compound; space group; theory; remark; heat of formation [eV per atom]
AsSbSeTe2; #12; rVV10; -; -0.11
zinc hexafluorostannate; #149; HSE06; doubtful: it includes the strain energy of another functional's geometry; -2.54